At the LAK on r2SCAN geometries level, an In atom (bonded to 5 O; 2.90 Å from the defect) at an O vacancy (charge 0; the missing O was bonded to 1 In, 1 Ga and 1 Zn; nearest metals In at 1.8 Å, Zn at 1.9 Å, Ga at 2.3 Å, In at 2.9 Å and In at 3.5 Å) in non-crystalline InGaZnO4 (remark: such values missed their lab check, which had only other elements; a learned potential made the glass) shows a C_Q(¹¹⁵In) of 264 MHz.